crystal  space group  case  theory  remark  result  lab value
double perovskite Cs₂AgInF₆  -  -  r2SCAN meta-GGA  -  calculated direct gap E_g,dir 2.573 eV  -
HgF2  Fm-3m  on the lattice of CdF2  GGA-PBE  -  Voigt–Reuss–Hill shear modulus 19.43 GPa; VRH Young's modulus 55.54 GPa; c11 178.5 GPa; c12 107.3 GPa; c44 12.64 GPa  -
indium vanadium nitride In₃V₃N₈  P6̄  -0.8% biaxial strain in the (0001) plane  GGA-PBE  -  E_strain 1.233 meV atom⁻¹; direction-averaged in-plane stress σ_ip (positive for tension) -1.467 GPa  -
silver niobium sulfide AgNbS₃  R3  R3 order with 75% unlike pairs  GGA-PBEsol  -  ΔE relative to the R3c configuration -18.11 meV atom⁻¹  -
SiGe₅N₈  R3̄m  +6.75% shear strain between [11-20] and [1-100]  HSE06@PBE  -  calculated direct gap E_g,dir 2.755 eV  -
Sn₂SiGeO₈  Pmmm  -0.5% biaxial strain in the (001) plane  GGA-PBEsol  -  directionally averaged hole effective mass (harmonic mean) 1.695 m₀; E_strain 1.085 meV atom⁻¹; direction-averaged in-plane stress σ_ip (positive for tension) -3.078 GPa  -
zirconium niobium nitride ZrNb₄N₅  I4/mmm  -  r2SCAN meta-GGA  doubtful: it includes the strain energy of another functional's geometry  heat of formation -1.33 eV atom⁻¹  -
magnesium iron oxide MgFeO₂  P4/mmm  -  GGA-PBEsol  -  density 4.740 g cm⁻³; mean nearest-neighbor separation 1.979 Å; length of lattice vector a 3.717 Å; c-axis length 2.844 Å; average nearest-neighbor distance at the 8-coordinate Mg site 2.340 Å  -
gold yttrium telluride AuYTe₂  P3m1  -  GGA-PBEsol  -  density 7.193 g cm⁻³; mean nearest-neighbor separation 2.852 Å; length of lattice vector a 4.648 Å; c-axis length 6.676 Å; average nearest-neighbor distance at the 4-coordinate Y site 2.894 Å  -
Cu₂SbI  P3m1  -  PBE+D3(BJ)  -  density 6.082 g cm⁻³; mean nearest-neighbor separation 2.543 Å; length of lattice vector a 4.319 Å; c-axis length 19.05 Å; mean distance between the I site and its first-shell neighbors 3.108 Å  -
W2MoSe9  P-3m1  -  PET-MAD-S 1.6 (machine-learned potential)  -  cell volume per atom 29.3 Å³/atom  -
tin lead germanide SnPbGe₂  P4̄m2  -  GGA-PBE  -  cell volume per atom 31.7 Å³/atom  -
VBGe2  P3m1  -  DFT-LDA  -  heat of formation 0.32 eV atom⁻¹  -
molybdenum rhenium sulfide Mo₃ReS₈  Imm2  at 3 GPa  PBE+D3(BJ)  -  longest Re bond length in the first coordination shell 2.396 Å; volumetric strain -4.756 %  -
rhombohedral potassium hexafluoroarsenate(V)  -  -  GW (G₀W₀@PBE)  -  calculated band gap E_g 9.72 eV  -
rubidium indium telluride RbInTe₂  I4/mcm  -  GGA-PBEsol  -  directionally averaged hole effective mass (harmonic mean) 0.720 m₀  -
Ru3Co5  Pmm2  on the lattice of Fe3Co5  revTPSS  -  D(E) averaged from about 0.2 eV below to about 0.2 eV above E_F 1.135 states/eV per atom; spin polarization ratio near the Fermi energy -21.88 %; largest on-site spin moment 1.679 μB  -
ZrTiO4  P21212  -1.5% biaxial strain in the (010) plane  GGA-PBE  -  longest Zr bond length in the first coordination shell 2.205 Å; perpendicular strain ε_⊥ along the (010) normal 1.343 %  -
magnesium zinc mercury selenide MgZn₂HgSe₄  Pmm2  +1% biaxial strain in the (001) plane  HSE06@PBE  -  calculated direct gap E_g,dir 1.530 eV  -
Ti3SiO8  P2/m  -2.4% biaxial strain in the (001) plane  LAK  -  directionally averaged hole effective mass (harmonic mean) 3.044 m₀  -
Ni5AgIn6  Pmmm  +1.5% shear strain between [100] and [010]  GGA-PBE  -  D(E) averaged from about 0.4 eV below to about 0.4 eV above E_F 0.530 states/eV per atom; E_strain 0.400 meV atom⁻¹; σ_shear 0.504 GPa  -
Mo  Im-3m  -  rSCAN  -  D(E) averaged from about 0.2 eV below to about 0.2 eV above E_F 0.579 states/eV per atom; avg. Fermi velocity v_F 8.237 10⁵ m/s; Voigt–Reuss–Hill shear modulus 123.1 GPa; VRH Young's modulus 321.1 GPa; c11 488.9 GPa; c12 164.9 GPa  shear modulus 120 GPa (bcc), Young's modulus 320 GPa (bcc, 293 K), C11 463.7 GPa (single crystal, 273 K), C12 176 GPa (bcc, single crystal, 298 K)
Hf2VSe6  -  sheet, -2.4% biaxial strain in its plane  WC  -  D(E) averaged from about 0.2 eV below to about 0.2 eV above E_F 0.494 states/eV per atom; spin polarization ratio near the Fermi energy 62.18 %; largest on-site spin moment 1.058 μB  -
MoSeTe  P3̄m1  +1% biaxial strain in the (0001) plane  PET-OMAD-S+D3(BJ) (machine-learned potential)  -  wavenumber of the lowest-lying optical phonon at the Brillouin zone centre (negative if imaginary) 34.02 cm-1  -
scandium aluminum nitride ScAlN₂  R3m  +0.75% biaxial strain in the (10-10) plane  GGA-PBEsol  -  calculated direct gap E_g,dir 3.115 eV  -
cobalt palladium silicide Co₂PdSi₆  I4/mmm  -  SevenNet-0 (machine-learned potential)  -  c44 13.32 GPa  -
Cr2MoO9  P4/mmm  -  GGA-PBEsol  doubtful  D(E) averaged from about 0.4 eV below to about 0.4 eV above E_F 0.481 states/eV per atom  -
NiMn₂Zn intermetallic  P4/mmm  -  r2SCAN meta-GGA  -  D(E) averaged from about 0.2 eV below to about 0.2 eV above E_F 0.411 states/eV per atom; avg. Fermi velocity v_F 4.888 10⁵ m/s; spin polarization ratio near the Fermi energy -16.05 %; largest on-site spin moment 3.780 μB  -
Pb5C3  Pmm2  -  PET-MAD-S 1.6 (machine-learned potential)  -  bulk modulus B 57 GPa  -
HfCoGe₂Si₂  R3m  -1% biaxial strain in the (11-20) plane  AM05  -  calculated band gap E_g 0.00 eV  -
anti-NiAs-type niobium(III) nitride  -  -  PET-OMat-S (machine-learned potential)  without LO-TO splitting  top zone-centre optical mode 643 cm-1  -
indium tin telluride InSnTe₂  P4/mmm  +1% biaxial strain in the (001) plane, other dimensions held  WC  -  D(E) averaged from about 0.2 eV below to about 0.2 eV above E_F 0.433 states/eV per atom; avg. Fermi velocity v_F 5.837 10⁵ m/s  -